First-principles data

crystal & symmetry & system & method & result & measured \\
\hline
orthorhombic CsGdMgTe$_{3}$ & Cmcm, no. 63 & - & DFT (r2SCAN) & magnetic moment 0.0 μB per atom & - \\
hexagonal Ir$_{2}$B & P6$_{3}$/mmc, no. 194 & dilute As solute & DFT (r2SCAN) & heat of solution of As on Ir's site 2.03 eV; heat of solution of As on Ir's site at saturation 2.87 eV; change of volume by one atom of As on Ir's site 3.3 Å³ & - \\
cubic bismuth iridate & Fd$\bar{3}$m, no. 227 & (1 1 1) face & DFT (r2SCAN) & adsorption energy of whole CH4 in r2SCAN -0.29 eV & - \\
Cu2FeGeSe4 & I-42m & - & DFT (r2SCAN) & formation energy -0.3 eV per atom & - \\
MgRuGe & Pnma & - & r2SCAN+rVV10 & calculated band gap 0.0 eV & - \\
orthorhombic BaYCuS$_{3}$ & Cmcm, no. 63 & - & DFT (r2SCAN) & binding energy of a hydrogen-like donor 58.2 meV; orbital radius of a hydrogen-like donor 8.9 Å; static permittivity that screens a point charge 14.1 & - \\
ferrite (iron) & - & - & DFT (r2SCAN) & largest atomic moment 2.81 μB; magnetisation 2.62 T; size of the spin polarisation at Fermi level 66 %; lead of parallel spins over the best other order 365 meV per magnetic atom & ordered moment = 2.2 μB (for Fe, polarized neutron diffraction), saturation magnetisation = 2.145 T (300 K) \\
orthorhombic perovskite zinc metagermanate & - & $\mathrm{Li_{Zn}}$ center & the study of a defect (r2SCAN, against HSE06's band edges, with one trapped carrier's self-interaction removed) & dopant's formation energy in mid-gap 0.67 eV & - \\
weberite-type La$_{3}$TaO$_{7}$ & - & $\mathrm{Si_{i}}$ center & r2SCAN, against HSE06's band edges & defect's donor level, below the conduction-band bottom 0.44 eV; defect's deepest level, from the nearer band edge 0.93 eV & - \\
rhombohedral Sc$_{3}$VO$_{6}$ & R$\bar{3}$, no. 148 & - & DFT (r2SCAN) & formation energy -3.5 eV per atom & - \\
tetragonal NdZnSbO & P4/nmm, no. 129 & - & the study of doping limits (r2SCAN, against HSE06's band edges) & n-type doping limit below the conduction-band bottom 0.32 eV; p-type doping limit above the valence-band top -0.98 eV & - \\
monoclinic Sr$_{2}$Pd$_{2}$Sb & C2/c, no. 15 & - & DFT (r2SCAN) & volume 25 Å³ per atom & - \\